We ran PBE on In3P2As [P3m1] (remark: doubtful) and found that its elastic constant C44 is 24.76 GPa, its VRH Poisson's ratio is 0.280, its empirically predicted hardness H_V is 4.117 GPa, its speed of sound (longitudinal, polycrystalline) is 4.292 km s⁻¹, its polycrystalline transverse sound velocity is 2.372 km s⁻¹ and its Debye characteristic temperature from elastic data is 260.7 K.

We ran MACE-MPA-0 (machine-learned potential) on rhombohedral Ru8GeSi7 [R3, no. 146] and found that its elastic constant C44 is 99.85 GPa, its VRH Poisson's ratio is 0.245, its speed of sound (longitudinal, polycrystalline) is 6.276 km s⁻¹, its polycrystalline transverse sound velocity is 3.649 km s⁻¹ and its Debye characteristic temperature from elastic data is 508.1 K.

When tetragonal AgLiO [P4/mmm, no. 123] is calculated with SevenNet-0 (machine-learned potential), the elastic constant C44 is 17.08 GPa, the VRH Poisson's ratio is 0.299, the speed of sound (longitudinal, polycrystalline) is 4.589 km s⁻¹, the polycrystalline transverse sound velocity is 2.457 km s⁻¹ and the Debye characteristic temperature from elastic data is 353.9 K.

We ran PBE on cubic GeC [Fm-3m, no. 225] (on the lattice of SiC) and found that its elastic constant C44 is 250.5 GPa.

When PtCo2Si6 [P-3m1] is calculated with PET-OMat-S (machine-learned potential), the elastic constant C44 is 53.27 GPa, the VRH Poisson's ratio is 0.345, the speed of sound (longitudinal, polycrystalline) is 5.781 km s⁻¹, the polycrystalline transverse sound velocity is 2.810 km s⁻¹ and the Debye characteristic temperature from elastic data is 390.8 K.

We ran PET-OMat-S (machine-learned potential) on rhombohedral TaVB2 [R-3m, no. 166] and found that its elastic constant C44 is 188.0 GPa, its VRH Poisson's ratio is 0.246, its speed of sound (longitudinal, polycrystalline) is 6.712 km s⁻¹, its polycrystalline transverse sound velocity is 3.893 km s⁻¹ and its Debye characteristic temperature from elastic data is 578.4 K.

When rhombohedral Li3Fe3PdO8 [R-3m, no. 166] is calculated with PET-OMat-S (machine-learned potential), the elastic constant C44 is 25.38 GPa, the VRH Poisson's ratio is 0.284, the speed of sound (longitudinal, polycrystalline) is 6.054 km s⁻¹, the polycrystalline transverse sound velocity is 3.325 km s⁻¹ and the Debye characteristic temperature from elastic data is 508.6 K.

When Mo [Im-3m] is calculated with PBEsol, the elastic constant C44 is 108.3 GPa, the VRH Poisson's ratio is 0.303, the speed of sound (longitudinal, polycrystalline) is 6.585 km s⁻¹, the polycrystalline transverse sound velocity is 3.501 km s⁻¹ and the Debye characteristic temperature from elastic data is 469.2 K. Measurements on it find a C44 of 111 GPa (single crystal, 298 K), a Poisson's ratio of 0.3 (bcc, 298 K), a longitudinal speed of sound of 6250 m/s, or 6.25 km/s (298 K), a transverse speed of sound of 3505 m/s (293 K) and a Debye temperature of 460 K (bcc).

When CuPt-ordered Ga2PAs [R3m] is calculated with GFN1-xTB (tight binding), the elastic constant C44 is 30.58 GPa, the VRH Poisson's ratio is 0.270, the empirically predicted hardness H_V is 5.153 GPa, the speed of sound (longitudinal, polycrystalline) is 4.965 km s⁻¹, the polycrystalline transverse sound velocity is 2.786 km s⁻¹ and the Debye characteristic temperature from elastic data is 323.8 K.

We ran MACE-MPA-0+D3(BJ) (machine-learned potential) on SnSi7C8 [P3m1] and found that its elastic constant C44 is 115.3 GPa, its VRH Poisson's ratio is 0.227, its empirically predicted hardness H_V is 21.51 GPa, its speed of sound (longitudinal, polycrystalline) is 10.20 km s⁻¹, its polycrystalline transverse sound velocity is 6.059 km s⁻¹ and its Debye characteristic temperature from elastic data is 898.1 K.

When rhombohedral BaAu4P2 [R-3m, no. 166] is calculated with MACE-MPA-0 (machine-learned potential), the elastic constant C44 is 9.92 GPa.

We ran r2SCAN on LiTaRu2 [Fm-3m] and found that its elastic constant C44 is 63.78 GPa, its VRH Poisson's ratio is 0.345, its speed of sound (longitudinal, polycrystalline) is 5.054 km s⁻¹, its polycrystalline transverse sound velocity is 2.460 km s⁻¹ and its Debye characteristic temperature from elastic data is 340.6 K.

When Ti2NbMoN4 [P3m1] is calculated with SevenNet-l3i5 (machine-learned potential), the elastic constant C44 is 74.45 GPa.

We ran PBE+D3(BJ) on trigonal SiSSe [P3m1, no. 156] and found that its elastic constant C44 is 12.28 GPa.

When tetragonal LaMn2Ge2C [P4/mmm, no. 123] is calculated with MACE-MPA-0 (machine-learned potential), the elastic constant C44 is 54.81 GPa.

When Zn4GeSi3Sb8 [P-4] is calculated with MACE-MPA-0+D3(BJ) (machine-learned potential), the elastic constant C44 is 26.91 GPa, the VRH Poisson's ratio is 0.360, the speed of sound (longitudinal, polycrystalline) is 3.945 km s⁻¹, the polycrystalline transverse sound velocity is 1.844 km s⁻¹ and the Debye characteristic temperature from elastic data is 204.8 K.